Simulation summary

With HSE06, we obtain for substitutional hafnium on the scandium site (Hf_{Sc}) in ScRhPt2 (P4/mmm) (1 out of 8) an energy of substitution of -0.45 eV.

With PBEsol, we obtain for Zn substituting for W in WAs2 (C2/m) (1 in 12) an energy of substitution of 1.18 eV.

Calculations on Bi on the As site (site 2 of 3) in InGa$_{6}$As$_{7}$ (#146) (1-in-14 replacement) with OFR2 (remark: doubtful: it includes the strain energy of another functional's geometry) yield an energy of substitution of 1.21 eV.

With PBEsol, we obtain for Te substituting for Sb in Ga4P3Sb (P1) (1 in 4) an energy of substitution of 0.35 eV.